First-principles data

According to rev-vdW-DF2, monoclinic Bi2 Cd3 Cl8 S2 (space group C2/m) has an E_f of -1.0 eV atom⁻¹.
According to r2SCAN meta-GGA, tetragonal Au1 Ni2 V2 (space group P4/mbm) (remark: doubtful: it includes the strain energy of another functional's geometry) has an E_f of -0.1 eV atom⁻¹.
According to PET-OMat-S (machine-learned potential), trigonal Ca1 N2 Ti1 (space group P3m1) has an E_f of -1.2 eV atom⁻¹.
At the r2SCAN meta-GGA level, tetragonal Al1 Lu1 Te4 Zn1 (space group I4̄) shows an E_f of -0.8 eV atom⁻¹.